First-principles data

1. amorphous InGaZnO4 of low density (4.75 g/cm³), O atom (bonded to 3 In at 2.08 to 2.11 Å), defect-free, quenched sample 6: LAK on r2SCAN geometries (remark: such values missed their lab check; a learned potential made the glass) quadrupole coupling C_Q of ¹⁷O 4.04 MHz